According to TASK, V_O with added S near the a-Al₂O₃/a-SiO₂ interface (0.6 Å into the amorphous Al2O3 from interface 1) (remark: one site in one model; the glass itself may hold the carrier; includes a wider rearrangement of the stack; its depth differs with its charge; the same calculation in HSE06 missed its lab check) has a transition level above valence band of amorphous Al2O3 (+2/0) of 0.32 eV.

At the HSE06+D3(BJ) level, interstitial H near the interface of amorphous Al2O3 on SnO(001) (0.2 Å into the SnO from interface 1, bonded to 1 O at charge +1, bonded to 1 Sn at charge -1) (remark: one site in one model; one charge is only metastable; this method missed its lab check) shows a transition level above valence band of amorphous Al2O3 (+1/-1) of 3.65 eV, a transition level below conduction band of amorphous Al2O3 (+1/-1) of 1.79 eV, a transition level above valence band of SnO (0/-1) of -0.43 eV, a transition level below conduction band of SnO (0/-1) of 0.68 eV, a transition level above valence band of amorphous Al2O3 (0/-1) of 2.56 eV and a transition level below conduction band of amorphous Al2O3 (0/-1) of 2.88 eV.

At the hybrid DFT (HSE06) level, a near-interface oxygen interstitial in a-Al₂O₃/bixbyite-In₂O₃(001) (2.7 Å into the amorphous Al2O3 from interface 2, bonded to 1 Al + 1 In + 1 O at charge +2, bonded to 3 Al at charge -2) (remark: one site in one model; one charge is only metastable; the defect moves or rebonds away from this site; not converged with the cell's size; its depth differs with its charge; this method missed its lab check) shows a transition level above valence band of amorphous Al2O3 (-1/-2) of 2.29 eV and a transition level below conduction band of amorphous Al2O3 (-1/-2) of 3.15 eV.

At the hybrid DFT (HSE06) level, a near-interface V_Ga at Al₂O₃/In₀.₅Ga₀.₅As(110) (1.0 Å into the In0.5Ga0.5As from interface 1, the upper (110) face of In0.5Ga0.5As against Al2O3, at a site bonded to 3 As + 1 O) (remark: one site in one model; one charge is only metastable; includes a wider rearrangement of the stack; not converged with the cell's size; this method missed its lab check) shows a transition level above valence band of amorphous Al2O3 (-1/-3) of 5.04 eV and a transition level below conduction band of amorphous Al2O3 (-1/-3) of 0.40 eV.

At the hybrid DFT (HSE06) level, V_P near the Al₂O₃/InP(001) interface with In termination (4.9 Å into the InP from interface 2, the lower cation-terminated (001) face of InP against Al2O3, at a site bonded to 4 In) (remark: one site in one model; this method missed its lab check) shows a transition level above valence band of amorphous Al2O3 (+1/-1) of 2.31 eV and a transition level below conduction band of amorphous Al2O3 (+1/-1) of 3.12 eV.

At the hybrid DFT (HSE06) level, N replacing O near the interface of an amorphous Al₂O₃ layer on amorphous InGaZn₄O₇ (6.4 Å into the amorphous InGaZn4O7 from interface 1, at a site bonded to 1 Ga + 1 In + 2 Zn) (remark: one site in one model; the glass itself may hold the carrier; includes a wider rearrangement of the stack; this method missed its lab check) shows a transition level above valence band of amorphous Al2O3 (+1/-1) of 1.16 eV and a transition level below conduction band of amorphous Al2O3 (+1/-1) of 4.28 eV.

According to hybrid DFT (HSE06), N replacing O near the interface of an amorphous Al₂O₃ layer on amorphous In₃GaZn₂O₈ (2.4 Å into the amorphous In3GaZn2O8 from interface 1, at a site bonded to 2 Ga + 1 Zn) (remark: one site in one model; a metastable level; the glass itself may hold the carrier; includes a wider rearrangement of the stack; not converged with the cell's size; this method missed its lab check) has a transition level above valence band of amorphous Al2O3 (+3/+2) of 1.59 eV, a transition level below conduction band of amorphous Al2O3 (+3/+2) of 3.85 eV, a transition level above valence band of amorphous In3GaZn2O8 (+2/+1) of 2.10 eV, a transition level below conduction band of amorphous In3GaZn2O8 (+2/+1) of 0.17 eV, a transition level above valence band of amorphous Al2O3 (+2/+1) of 1.94 eV and a transition level below conduction band of amorphous Al2O3 (+2/+1) of 3.50 eV.

At the HSE06+D3(BJ) level, V_O near the a-Al₂O₃/1L-MoS₂ interface (4.4 Å into the amorphous Al2O3 from interface 1, at a site bonded to 3 Al) (remark: one site in one model; one charge is only metastable; includes a wider rearrangement of the stack; not converged with the cell's size; a lower structure may be missing; this method missed its lab check) shows a transition level above valence band of amorphous Al2O3 (+2/0) of 3.37 eV and a transition level below conduction band of amorphous Al2O3 (+2/0) of 2.07 eV.